Crystal & Symmetry & Functional & Remark & Result \\
\hline
Ti2ZrTa2Si5 & R3m & PET-OMAD-S (machine-learned potential) & without LO-TO splitting & highest optical phonon frequency at Γ 401 cm-1 \\
Li$_{2}$CdSiO$_{4}$ & C222$_{1}$, no. 20 & HSE06@PBE & - & computed minimum vertical band gap 4.424 eV \\